Within PBEsol+DMFT, Zr2MoAu in P4/mmm, no. 123 (applied [100]–[001] shear of +1.5%) is found to have a calculated bandgap of 0.00 eV.